Simulation summary

Compound	Symmetry	System	experiment	Method	Remark	Result
Cl1 Ni1 O3 Sr2 (100)	P4/nmm	9.5 Å thick	-	HISS	doubtful: it includes the strain energy of another functional's geometry	E_surf 0.82 J/m^2
Co3 Pd5	P4/mmm	-	-	PBEsol	-	cell parameter a 2.669 Å; cell length c 14.78 Å
Co2PdSi2	P4/mbm	(100) surface, 9.9 Å film	-	HSE06	doubtful: the cells may be in different spin or electronic states, so their differences needn't come from the stated change	density of states N(E) averaged over approximately EF ± 0.2 eV 0.387 states/eV per atom
Al2 Ba1 O8 Ti2 (10-11)	P-3	4.1 Å thick	-	r2SCAN+D3(BJ)	-	ionization energy 6.70 eV
Mg4HfAg5	P4/mmm	(101) surface, 9.4 Å film	-	WC	-	WF 3.36 eV
ThCr2Si2-type Ba-122	-	-	a = 3.962, c = 13.017 Å (ThCr2Si2 type, 298 K)	r2SCAN	-	cell parameter a 3.924 Å; cell length c 12.66 Å
Ag4 Pd1 Sn1	-	slab model of the (100) surface, roughly 9 angstroms thick, using the ordered phase's crystallographic axes	-	HSE06	-	theoretical electronic band gap 0.00 eV
ullmannite (nickel antimony sulfide)	-	(001) surface, 5.9 Å thick	-	LDA	-	WF 4.74 eV
Mo1 Pd1 V2	-	slab model of the (110) surface, thickness of about 11 Å, with substitution of the outermost Pd by Ni	-	HSE06	-	theoretical electronic band gap 0.00 eV
Si10 V1 W4	Fmmm	-	-	PBEsol	-	density of states N(E) averaged over approximately EF ± 0.4 eV 0.232 states/eV per atom
Ge2 Te2 Ti1 Zr1	P4mm	-	-	HISS	-	theoretical electronic band gap 0.00 eV
KMnO4 (potassium manganate(VII))	Pnma	(001) surface, 11.1 Å thick	-	HISS	doubtful: it includes the strain energy of another functional's geometry	E_surf 0.12 J/m^2
Br5 Cs1 In1 Rb1	Pmmm	-	-	SCAN	-	theoretical electronic band gap 2.32 eV
Mn1 Rh3 Sc2 (10-10)	P-3m1	11.5 Å thick	-	PBEsol+DMFT	-	theoretical electronic band gap 0.00 eV
RbCaF3 (rubidium calcium fluoride)	P4/mbm	(101) surface, 14.5 Å thick	-	PET-MAD-S 1.6 (machine-learned potential)	-	E_surf 0.74 J/m^2
HgZn2SeTe2	P3m1	I substituting for Se (next to 4 Zn), 1 in 6	-	vdW-DF3-opt2	-	substitutional energy 0.55 eV
Ag1 Br2 Cs1 (100)	P4/nmm	10.4 Å thick	-	PBEsol+D3(BJ)	doubtful: it includes the strain energy of another functional's geometry	E_surf 0.35 J/m^2
Co5 Ir2 Rh3	P3m1	-	-	PBEsol	-	spin polarization P close to the Fermi level -8.17 %; largest single-site spin moment (m_max) 1.815 μ_B
Au1 Hf4 Ir1 (110)	P4/mmm	4.6 Å thick	-	MS1	-	density of states N(E) averaged over approximately EF ± 0.2 eV 1.017 states/eV per atom
Zr2Ti2CrN5	I4/mmm	(110) surface, 6.6 Å film	-	r2SCAN+rVV10	-	WF 2.66 eV
In2SnS	I-42d	Sb substituting for Sn, 1 in 8	-	HSE06	doubtful: it includes the strain energy of another functional's geometry	substitutional energy 0.12 eV
Ca1 H1 Sb1 Zn1 (11-20)	R-3m	4.3 Å thick	-	HISS+SOC	-	electron affinity (EA) 2.74 eV
Ca1 Mg1 P2 Se6	-	neutral Se vacancy in a sheet, cell size N_atoms = 30	-	AM05	doubtful	electron affinity (EA) 3.95 eV
FeSeO4	Pmn21	(100) surface, 11.9 Å film	-	PET-OMat-S (machine-learned potential)	not the ground state	E_surf 0.31 J/m^2
ZrCr2Al4	I4/mmm	neutral Cr-on-Al antisite, 28-atom cell	-	HSE06	-	density of states N(E) averaged over approximately EF ± 0.4 eV 0.434 states/eV per atom
Fe2 Pd8 Sb1 (100)	C2/m	13.3 Å thick	-	HSE03	-	total magnetic moment per atom 0.76 μB/atom
Mo1 W5 (110)	C2/m	9.0 Å thick	-	r2SCAN	-	⟨dNN⟩ 2.632 Å; z_max − z_min of the slab's atomic positions 7.595 Å; shortest interatomic distance 2.564 Å
V2WMo2	R-3m	(0001) surface, 8.9 Å film	-	MS-B86bl	doubtful: it includes the strain energy of another functional's geometry	E_surf 3.27 J/m^2
As2 S1 Sc3	P-3m1	-	-	WC	doubtful: it includes the strain energy of another functional's geometry	formation energy per atom -1.64 eV per atom
La2 Ni1 Pt3 Si4	C222	-	-	r2SCAN	-	cell parameter a 6.007 Å; unit-cell parameter b 6.032 Å; cell length c 9.857 Å
InGaWO6	P-421m	-	-	PBEsol	-	single-crystal elastic constant C13 137.6 GPa; single-crystal elastic constant C33 403.3 GPa; single-crystal elastic constant C44 76.42 GPa; Poisson's ratio from the Hill-averaged bulk and shear moduli 0.313; isotropic aggregate VP 6.417 km/s; transverse acoustic velocity vT in polycrystalline form 3.348 km/s
In1 N1 Y2	R-3m	C substituting for N, 1-in-7 replacement	-	HSE06	-	density of states N(E) averaged over approximately EF ± 0.4 eV 0.409 states/eV per atom